Calculated properties

With ωB97M-V/SMD//B3LYP-D4, we obtain for the aqueous oxidation of the Ge-H bond of GeH(GeH3)2-H (a cluster model of germanium) by H2O2 with HF (3 further explicit waters, etchant at 1 mol/L, its parts already together, one-step oxidation) (remark: this method missed its lab check; probably too high, as this functional overestimates saddles with a long O-O bond) an electronic energy of the transition state relative to the separated reactants (Ge-O forms, H-O forms, Ge-H breaks, O-O breaks and H transfer) of 102.9 kJ/mol.
Calculations on the vacancy–H complex (v(Ge)–H(i)) in diamond-cubic Ge (at the measured lattice, charge -3, C3v symmetry, local vibrational mode: the 2nd highest of 2, a bend or wag of H across its bond to Ge, 2-fold degenerate) with DFT (r2SCAN) (remark: the cell may be too small; less sure, as it changed much in a smaller cell) yield a deuterium isotopic shift Δν in the harmonic approximation (D substituted for the defect H) of -118.4 1/cm and a harmonic isotopic frequency ratio ω_H/ωD (D substituted for the H atom of the defect) of 1.358.
Calculations on Dy-doped wurtzite AlN with Dy on 25% of cation sites (fully relaxed, single Al36Dy12N48 SQS, single domain) with hybrid DFT (HSE06) (remark: not checked against measurements) yield a stiffness matrix element C11 of 286 GPa, a stiffness matrix element C12 of 131 GPa, a stiffness matrix element C13 of 118 GPa, a stiffness matrix element C33 of 265 GPa and a stiffness matrix element C44 of 86 GPa.
Calculations on the gas-phase reaction P(SiMe3)3 → P(SiMe3)2 + SiMe3 with a collision-limit estimate on ωB97M(2)//PBE0-D3(BJ) (remark: not checked against measurements) yield an upper limit of log10 k∞ (k∞ in s⁻¹) at 200 °C of -16.4, an upper limit of log10 k∞ (k∞ in s⁻¹) at 300 °C of -9.9 and an upper limit of log10 k∞ (k∞ in s⁻¹) at 400 °C of -5.4.